DFT results

melt-quenched amorphous Si0.82Mg0.18O1.44N0.25 was studied in r2SCAN+rVV10 (remark: a learned potential made the glass), where its density ρ equals 2.513 g/cm³, its E equals 91.1 GPa, its cation coordination number (mean) equals 4.08, its mean bond length equals 1.723 Å and its per-atom formation energy equals -2.63 eV per atom.